Computed values

MgAu8 (I4/mmm) | r²SCAN | electronic density of states N(E<sub>F</sub>) with SO coupling 0.33 per eV per atom
Ta10Ge7 (P-31m) | r²SCAN | CIE 1976 lightness 78 | CIE 1976 a* coordinate 2 | CIELAB yellow-blue coordinate b* 5 | chroma in the CIE L*a*b* colour space 6
monoclinic CaV<sub>4</sub>S<sub>8</sub> (Cm) | r²SCAN | net magnetization 0.46 Bohr magnetons per atom
C36H34CoN2O6 (P-1) | r2SCAN+rVV10 | μ_0M_s 0.047 T